Calculated properties

Sn on C's site in 4H-SiC (P63mc) (4H polytype, hexagonal (h) C site, charge +1, 1 unpaired electron) was studied in HSE06 (partly with r²SCAN force constants) + T-matrix (remark: not checked against measurements; the defect's scattering is probably a little low; a charged defect's resonance can depend on the cell's size; leaves out scattering by the defect's spin or reorientation; rough, as its electronic state depends on the k-points), where its lowest resonant phonon-scattering frequency (sharp or broad, from the scattering phase shifts) equals 3.5 THz.